Computed values

indium(II) selenide (InSe), two-dimensional (2D) nanosheet, +1.6% uniaxial strain along the shortest lattice vector by DFT-r2SCAN → mean NN distance 2.651 Å, vertical distance between the top and bottom atoms 5.304 Å, distance from indium to the closest atom in its first coordination shell 2.651 Å, first-shell In bond distance (max.) 2.798 Å, resulting in-plane strain in the transverse direction -0.467 %
LaLiCdAs₂ (P3m1), +1.5% biaxial strain in (0001), no Poisson relaxation by DFT-HSE06 → mean NN distance 2.786 Å, distance from lithium to the closest atom in its first coordination shell 2.731 Å, first-shell Li bond distance (max.) 3.141 Å
Ca₂Pd₂Zn (Immm), shear strain of +1.8% between the [010] and [100] directions by DFT-r2SCAN → mean NN distance 2.743 Å, distance from calcium to the closest atom in its first coordination shell 3.012 Å, first-shell Ca bond distance (max.) 3.707 Å
YScTi₂V₂Ir₄ (C222), -4.5% biaxial strain in (001), no Poisson relaxation by DFT-r2SCAN → mean NN distance 2.533 Å, distance from vanadium to the closest atom in its first coordination shell 2.394 Å, first-shell V bond distance (max.) 2.406 Å
Ti₃Cu₄SiGe (P-6), using the Hf₃Cu₄SiGe cell parameters by DFT-r2SCAN → mean NN distance 2.491 Å, Ti-site bond length averaged over the 15 nearest neighbours 2.974 Å
MnNi₁₀ (C2/m), uniaxially strained by +3.6% along [010], zero transverse strain by DFT-PBEsol → mean NN distance 2.446 Å, distance from manganese to the closest atom in its first coordination shell 2.464 Å, first-shell Mn bond distance (max.) 2.515 Å
Cd₃Sn₃S₄Se₂ (C2/m), using the Pb₃Sn₃S₄Se₂ cell parameters by DFT-PBEsol → mean NN distance 2.695 Å, Cd-site bond length averaged over the 6 nearest neighbours 2.884 Å
La₆Bi₃PTe₂ (C2/m), using the La₆Bi₃PSe₂ cell parameters by DFT-r2SCAN → mean NN distance 3.110 Å, Te-site bond length averaged over the 6 nearest neighbours 3.212 Å
ordered In₀.₇₅Ga₀.₂₅As (I4/mmm), +1.6% biaxial strain in (001), no Poisson relaxation by DFT-r2SCAN → mean NN distance 2.749 Å, distance from gallium to the closest atom in its first coordination shell 2.648 Å, first-shell Ga bond distance (max.) 2.853 Å
Ti₃MnPt₁₂ (Im-3m), using the MnCr₃Pt₁₂ cell parameters by DFT-r2SCAN → mean NN distance 2.741 Å, Ti-site bond length averaged over the 12 nearest neighbours 2.751 Å
PtCoNi4 (Pmmm), on the lattice of MnCoNi4 by DFT-PBEsol → mean NN distance 2.362 Å, Pt-site bond length averaged over the 12 nearest neighbours 2.511 Å
Cd₂TeSO₈ (P-4m2), using the Mg₂TeSO₈ cell parameters by DFT-HSE06 → mean NN distance 1.641 Å, Cd-site bond length averaged over the 4 nearest neighbours 1.979 Å